Simulation summary

crystal	symmetry	case	functional	remark	result
monoclinic HfO<sub>2</sub>	P2<sub>1</sub>/c	aluminum-nitrogen pair (Al<sub>Hf</sub>–N<sub>O</sub>), charge +2, on the O site with 3 Hf at 2.04 to 2.14 Å, atom: N with 2 O at 1.43 to 1.47 Å, 1 Al at 1.89 Å and 1 Hf at 2.43 Å, part of the defect	HSE06 ΔSCF on r²SCAN geometries	such values missed their lab check	N 1s XPS chemical shift vs. N on the O site (q = -1) 6.14 eV
gas-phase dissociative electron attachment e⁻ + IrCp(CO)(CNMe) → IrCp(CO)⁻ + CNMe	-	CNMe: methyl isocyanide	PBE0-D3(BJ)//ωB97X-D3(BJ)	not checked against measurements	thermochemical threshold E<sub>th</sub>(0 K) 1.55 eV
wz-GaN:Mg,Ge with 8.33% Mg and 8.33% Ge as percentages of all cation sites	-	fully relaxed, single Ga<sub>40</sub>Mg<sub>4</sub>Ge<sub>4</sub>N<sub>48</sub> SQS	LDA	the same calculation in r2SCAN+rVV10 missed its lab check	ion-clamped dielectric constant perpendicular to c 5.64; optical dielectric constant along the c-axis 5.82
O2 Zr1	P4<sub>2</sub>/nmc	scandium at the zirconium position, growth conditions chosen to minimise the dopant's formation energy, chemical potentials of -8.01 eV (Sc) and -8.96 eV (Zr) referenced to the elements	r²SCAN with HSE06 band edges	not checked against measurements	ΔE<sub>f</sub>(q = +1) with the Fermi energy at the VBM 0.06 eV; ΔE<sub>f</sub>(q = 0) with the Fermi energy at the VBM 1.95 eV; ΔE<sub>f</sub>(q = -1) with the Fermi energy at the VBM 2.83 eV; formation energy ΔE<sub>f</sub> with the Fermi level at the center of the bandgap -0.03 eV
CCHCHCO* dissociation to CCCHCO* + H* at the (110) surface of tungsten	-	-	harmonic transition-state theory on r²SCAN+rVV10//rev-vdW-DF2	the same calculation in rev-vdW-DF2 missed its lab check on barriers	log10(k<sub>f</sub>/s⁻¹) at 200 °C 1.5; log10(k<sub>f</sub>/s⁻¹) at 300 °C 3.5; log10(k<sub>f</sub>/s⁻¹) at 400 °C 5.0; common logarithm of the rate constant of the back reaction in s⁻¹ per site, at 300 °C and unit coverages 1.8
h-BN on monolayer MoS2	-	B atom (bonded to 3 N at 1.44 Å; 1.8 Å into the h-BN from the interface) in a stack	PBEsol ΔSCF on HSE06+D3(BJ) geometries	atoms' shifts narrowly missed their lab check; one small model of the interface	core-level B 1s binding-energy shift (relative to the mean line inside the h-BN) -0.08 eV; initial-state part of the B 1s shift (relative to the mean line inside the h-BN) 0.00 eV; final-state (screening) part of the B 1s shift (relative to the mean line inside the h-BN) -0.08 eV
second transition structure along the aqueous reaction pathway for F⁻-mediated Ge–Sn scission in GeSn modeled as a Ge(OH)<sub>3</sub>-SnH<sub>3</sub> cluster	-	3 further explicit waters, etchant at 1 mol/L, associative path; at this point: Ge-Sn breaks	B3LYP-D4/C-PCM	-	Ge–Sn_LG distance (LG: leaving group) 3.564 Å; absolute value of the imaginary frequency 47 cm^-1
(001)-oriented polar orthorhombic Hf<sub>0.5</sub>Zr<sub>0.5</sub>O<sub>2</sub> (space group Pca2_1) between short-circuited titanium-terminated TiN(111) electrodes	-	abrupt-interface monodomain model, ordered alloy 8 cation planes thick, TiN (rock salt) epitaxially strained to the film, P vs. cubic fluorite, added F coverage of 1/2 per outermost cation at the upper interface, P toward the upper interface	LDA on r²SCAN+rVV10 geometries	not checked against measurements; sensitive to spin; the reference film became distorted at an interface	Φ<sub>n</sub>(top interface) − Φ<sub>n</sub>(stoichiometric top interface) 0.18 eV